First-principles data

Task: estimate the r²SCAN result for Li2TiOsO6 [R3].
Answer: mean Bader basin volume (Li) 3.0 Å³, mean Bader basin volume (Ti) 6.9 Å³, mean Bader basin volume (Os) 9.8 Å³ and mean Bader basin volume (O) 12.5 Å³

Q: What does r²SCAN give for Mn3Rh4Sb [#139]?
A: The magnetisation is 1.40 T and the spin polarisation at Fermi level is 71 %.